crystal	space group	case	functional	remark	total magnetic moment per atom [μ_B/atom]
HMnCl<sub>3</sub>	P-1, No. 2	2D sheet, 1 ML	r²SCAN+rVV10	not the ground state	1.00
Li2OsCl6	R-3	sheet, 2 layers	TM	-	0.22